Calculated properties

| crystal | space group | functional | remark | energy of mixing from CdSnSb2 and CdPbSb2 in the I-42d structure [meV/atom] |
|---|---|---|---|---|
| tetragonal Cd₂SnPbSb₄ | I4̄ | revTPSS | doubtful: it includes the strain energy of another functional's geometry | 0.028 |